Within PBEsol on r2SCAN geometries, F on N's site (1.0 Å into the electrode from the electrode's outer plane that the polarization points towards; nearest its centre are F at 0.0 Å, Ti at 2.2 Å and Ti at 2.2 Å) in a stack of TiN(111)/orthorhombic Hf0.5Zr0.5O2/TiN(111) stack with 5.6 additional O atoms per nm² (remark: atoms' shifts narrowly missed their lab check; one small model of the interface; the oxide has a head-to-head domain wall) is found to have an initial-state ΔBE(Ti 2p) due to the defect (single atom, lower ΔBE of 2 site types 2.2 Å from defect center) of -0.20 eV, a mean initial-state Ti 2p core-level shift (CLS) in binding energy due to the defect for 2 atoms at 2.2 Å from its centre (higher in value of 2 inequivalent sets there) of -0.10 eV, a defect-induced Ti 2p XPS binding energy shift in the initial-state approximation, averaged over 2 atoms located 2.4 Å from the center of the defect of 0.03 eV, a defect-induced Ti 2p core-level binding-energy shift without final-state effects, for an individual atom 2.5 Å from the defect centre of 0.02 eV, a defect-induced O 1s core-level binding-energy shift without final-state effects, for an individual atom 2.7 Å from the defect centre of 0.03 eV and a defect-induced O 1s core-level binding-energy shift without final-state effects, for an individual atom 2.8 Å from the defect centre of 0.05 eV.
An N vacancy (in the electrode's outer plane; nearest its centre are Ti at 2.2 Å, Ti at 2.2 Å and Ti at 2.2 Å) in a stack of MIM structure with a monoclinic HfO2(010) dielectric and TiN(001) electrodes was studied in PBEsol on r2SCAN geometries (remark: atoms' shifts narrowly missed their lab check; one small model of the interface; the stack has a lower, rebuilt form), where its ground-state (initial-state) Ti 2p binding-energy shift due to the defect, averaged over 2 atoms 2.2 Å from the defect's centre, 3rd highest in value of the 3 sorts at that distance equals -0.29 eV, its initial-state Ti 2p CLS due to the defect, average of 2 atoms at r = 2.2 Å from the defect center, the 2nd highest of 3 sets at that distance equals -0.21 eV, its initial-state Ti 2p core-level shift (CLS) in binding energy due to the defect for a single atom at 2.2 Å from its centre (highest in value of 3 inequivalent sites there) equals -0.11 eV, its defect-induced N 1s core-level binding-energy shift without final-state effects, for an individual atom 2.8 Å from the defect centre equals -0.02 eV, its defect-induced O 1s core-level binding-energy shift without final-state effects, for an individual atom 2.9 Å from the defect centre equals 0.15 eV and its defect-induced N 1s core-level binding-energy shift without final-state effects, for an individual atom 2.9 Å from the defect centre equals 0.07 eV.
A Ti vacancy (in the electrode's outer plane; nearest its centre are N at 2.1 Å, N at 2.2 Å and N at 2.2 Å) in a stack of amorphous SiO2 sandwiched between TiN(001) electrodes with 1.7 additional O atoms/nm² was studied in PBEsol on r2SCAN geometries (remark: atoms' shifts narrowly missed their lab check; one small model of the interface), where its defect-induced Ti 2p core-level binding-energy shift without final-state effects, for an individual atom 3.0 Å from the defect centre equals 0.10 eV, its defect-induced O 1s core-level binding-energy shift without final-state effects, for an individual atom 3.4 Å from the defect centre equals 0.01 eV, its initial-state ΔBE(O 1s) due to the defect (single atom, lower ΔBE of 2 site types 3.5 Å from defect center) equals -0.29 eV, its defect-induced O 1s BE shift without final-state effects (one atom 3.5 Å from the defect center, higher signed value of the 2 site types there) equals -0.08 eV and its defect-induced N 1s core-level binding-energy shift without final-state effects, for an individual atom 3.5 Å from the defect centre equals 0.01 eV.